Computed values

amorphous multicomponent oxide with In, Ga and Zn cations in a mole ratio of 2:1:3, Zn atom (bonded to 4 O; 2.57 Å from the defect) at interstitial H (charge -1; as a hydroxyl; nearest metals Zn at 2.5 Å, Zn at 2.6 Å, In at 2.8 Å, Ga at 3.0 Å and In at 3.2 Å) / r²SCAN (remark: not checked against measurements; a learned potential made the glass; it may ionize in a larger cell; metals trap two of the electrons, and in HSE06 such forms are almost never as stable as charge +1; includes a lasting rearrangement of the glass; without the cell's charged background, about 0.2 eV higher per unit of positive charge; with the core hole its sign may differ) / Zn 1s XPS binding energy shift (initial-state approximation) referenced to the mean of all Zn sites in the defect-free film: 0.12 eV / ΔEB(Zn 1s, initial state) with respect to the same site in the defect-free cell: 0.37 eV
reaction H2* + Cl* → HCl* + H* on Co/Si-terminated CoSi(100) precovered with 8.5 Cl per nm², surface cell area 1.17 nm² / RPBE//rev-vdW-DF2 (remark: the barrier may be too high, as the path starts above the reactants' lowest state; the surface itself rearranges; it binds differently on the clean surface; the clean surface's value is doubtful) / change in apparent activation energy relative to the clean surface, both measured from the gas phase: 2.11 eV
gaseous WOF4(NHMe2), name: (dimethylamine)tetrafluorooxotungsten / binary-encounter-Bethe (BEB) theory on G0W0 levels//ωB97X-D3(BJ) (remark: not checked against measurements) / total ionization cross section at an incident electron energy of 100 eV: 18.1 Å² / total ionization cross section at an incident electron energy of 200 eV: 15.8 Å² / total ionization cross section at an incident electron energy of 500 eV: 10.1 Å² / total ionization cross section at an incident electron energy of 1000 eV: 6.29 Å²
4H-SiC [P63mc], palladium substituting for silicon, 4H polytype, charge +2, on the Si site with 4 C at 1.89 to 1.90 Å, atom: C with 3 Si at 1.90 Å and 1 Pd at 2.02 Å, 2.0 Å from the defect / r²SCAN ΔSCF (remark: such values missed their lab check) / initial-state C 1s binding-energy shift with respect to the corresponding site in the pristine crystal: 2.20 eV
clean (001) face of TiSi2 in the C54 structure, surface Ti atom (bonded to 7 Si, and to 5 C of the adsorbate; 0.5 Å above the adsorbate-free surface's top heavy atom) beside reacted HfCp(NMe2)3 (split into C6H18HfN3 (on Si and Ti) and C5H5 (on Ti)), adsorbate coverage of 0.64 per nm² / RPBE ΔSCF on r²SCAN+rVV10 geometries (remark: its lab check passed, but had no case like this; the thin slab distorts; the surface is metastable, as it has a lower form; its calibration, in a metal, may not carry over; other products may be lower) / BE(Ti 2p3/2) relative to the Fermi edge with single-line experimental calibration: 454.18 eV
SiO2/4H-SiC(11-20) structure after nitridation, C atom (bonded to 4 Si at 1.83 to 1.91 Å; 2.2 Å from the defect's centre; 2.2 Å into the 4H-SiC from the interface) at interstitial H (charge -1; 3.7 Å into the 4H-SiC from the interface) in a stack / HSE06 ΔSCF (remark: atoms' shifts narrowly missed their lab check; one small model of the interface) / C 1s BE shift vs. the same atom without the defect: -0.70 eV
α-cristobalite SiO2(101) surface with 4.9 single silanol groups per nm², gain peak (mostly the C-H stretch of CH bonded to two C and Ru; the higher in wavenumber of 2 such) in the infrared difference spectrum (after less before, reacting groups only, field normal to the surface, 20 cm-1 line width) of the step Ru(chd)(CO)3 → Ru(chd)(CO)2* + CO (chd = 1,3-cyclohexadiene), cell area 1.6 nm² / r²SCAN+rVV10 (remark: such values missed their lab check in r2SCAN+rVV10; the product may have lower forms) / vibrational frequency in the harmonic approximation: 3175 cm-1
thermal ALD of CuAl on Al/Cu-terminated η2-CuAl(001) (axes b < c < a) from [CuCl]3, then Al(CH3CH(CH2)CH3)3, doses: 10 Pa for 2 s then 100 Pa for 10 s, with 5 s purges / a mean-field microkinetic model on RPBE//rev-vdW-DF2 (worse than guessing on published processes) (remark: this model missed its lab check; growth may be false or begin too cold, as the functionals may put it too far downhill; growth from the precursor alone may be false; saturation is unsure, as dense layers rebuild the surface; no growth of CuAl) / net Al atom uptake per ALD cycle at 400 °C: 0.00 atoms/nm² / net Cu atom uptake per ALD cycle at 400 °C: 0.00 atoms/nm²
monoclinic ZrO2 [P21/c], technetium substituting for zirconium, charge +1, spin 1, about C1 symmetry, nucleus: Tc with 7 O at 1.92 to 2.17 Å, part of the defect and with the most spin / r²SCAN on HSE06 geometries / Voronoi spin population of the atom: 1.556 electrons
NH2- and NH-containing a-Si3N4 in a rearranged atomic configuration, recoil ejection of Si(NH2) from the surface, Si(NH2) given 15.18 eV along the outward surface normal as one unit, bound by 3 Si-N bonds, Si 2.25 Å beneath the top atom, 1.16 nm² cell, T = 0 K, one MD run, leaving fragment counted as the kicked atoms and any ligands that stayed on them, without those that detached / r²SCAN molecular dynamics (remark: a learned potential made the glass) / E⊥ of the departing fragment at 6.63 fs: 12.45 eV / E⊥ of the departing fragment at 14.79 fs: 7.36 eV / E⊥ of the departing fragment at 24.56 fs: 3.28 eV / E⊥ of the departing fragment at 43.01 fs: 1.05 eV / E⊥ of the departing fragment at 70.24 fs: 0.59 eV / E⊥ of the departing fragment at 97.23 fs: 0.58 eV
c-Si, complex formed by substitutional zinc and an interstitial hydrogen atom, minimum-energy configuration at every charge state / DD-r²SCAN / relaxation volume for q = -1, EF at the VBM: 9.2 Å³ / ΔV_rel (q = -1, EF = EC): 12.0 Å³ / (dE_f/dε_∥)_min over orientations, (001) biaxial strain, tension positive, q = -1, EF = E_VBM: -78 meV/% / maximum dE_f/dε over defect orientations for biaxial tensile strain in the (001) plane, q = -1, EF at the VBM: -62 meV/% / strain sensitivity of the defect formation energy under [110] uniaxial tensile stress, signed minimum over orientations (q = -1, Fermi level at VBM): -44 meV/% / maximum strain derivative of the defect formation energy over orientations, uniaxial tension along [110], charge state -1, Fermi level at the VBM: -24 meV/%
the reaction Al(acac)* → Al* + acac* on Al/Ru-terminated RuAl(110), acac: acetylacetonate / rev-vdW-DF2 (remark: this method missed its lab check; a much lower path may exist; DFT didn't follow the whole path) / activation energy (Ea) relative to the adsorbed reactant state: 1.19 eV